Calculated properties

Hf₄Nb₂Sn₃C₃ (hafnium niobium tin carbide) (#15); DFT (r2SCAN); Hf 5d contribution to N(E_F) in states per eV per Hf atom: 0.46; Nb 4d contribution to N(E_F) in states per eV per Nb atom: 0.72; Sn 5s contribution to N(E_F) in states per eV per Sn atom: 0.035; Sn 5p contribution to N(E_F) in states per eV per Sn atom: 0.21; C 2p contribution to N(E_F) in states per eV per C atom: 0.076
CeAuSb (cerium gold antimonide) (#194); r2SCAN+rVV10; CIELAB lightness L*: 76; colour parameter a*: -2; b* value: 1; C*_ab: 2